1. periclase (MgO), vacancy-F pair (V$_{\mathrm{Mg}}$–F$_{\mathrm{O}}$): r2SCAN meta-GGA binding energy (positive if they attract) (F_O(+1) + v_Mg(0) → F_O–v_Mg(+1)) 0.75 eV, binding energy (positive if they attract) (F_O(+1) + v_Mg(-1) → F_O–v_Mg(0)) 1.10 eV, binding energy (positive if they attract) (F_O(+1) + v_Mg(-2) → F_O–v_Mg(-1)) 1.47 eV